formula & symmetry & case & theory & theoretical bandgap energy [eV] \\
\hline
Ba4RhP & C2/m & +0.8% biaxial strain in the (001) plane & PBEsol & 0.00 \\
IrRu5 & #38 & - & HSE06 & 0.00 \\
Mn2C & P63/mmc & - & optB88-vdW & 0.00 \\
AlGa2InSb4 & #39 & - & r²SCAN & 0.60 \\
C18H14O2S2 & P-1 & - & HSE06+D3 & 1.57 \\
C6H3F3 & #15 & - & HSE06+D3(BJ) & 5.55 \\
MoHf2Si2 & #12 & lattice parameters set to Hf2FeSi2 values & PBEsol & 0.00 \\
Ni2MnFe & Pmmm & - & HSE06 & 0.00 \\